Computed values

formula	method	remark	D(0 K) [eV]
gas-phase dissociation RuH2(PF3)3⁺ (rearranged) → RuH2(PF3)2⁺ (rearranged) + PF3	ωB97M-V//ωB97X-D3(BJ)	not checked against measurements	1.85